First-principles data

At the r2SCAN level, GaZnZrSc (F-43m) shows an E_form of -0.48 eV atom⁻¹.
At the r2SCAN level, Y2Ni2Ga (C2/c) shows a number of 4d electrons per yttrium atom in filled states of 2.1, a barycentre of the filled part of the Y 4d band referenced to the Fermi energy of -2.22 eV, a number of 3d electrons per nickel atom in filled states of 8.9, a barycentre of the filled part of the Ni 3d band referenced to the Fermi energy of -2.01 eV, a number of 4s electrons per gallium atom in filled states of 1.2 and a barycentre of the filled part of the Ga 4s band referenced to the Fermi energy of -6.89 eV.